| formula | symmetry | theory | result |
|---|---|---|---|
| Cr₆AlSi | Pm3̄ | DFT-r2SCAN | elastic stiffness constant C11 258 GPa; elastic stiffness constant C12 -2.5 GPa; elastic stiffness constant C44 118 GPa |
| Sr2RhPtSn4 | Amm2 | DFT-r2SCAN | elastic stiffness constant C44 23.1 GPa; elastic stiffness constant C55 23.6 GPa; elastic stiffness constant C66 57.5 GPa |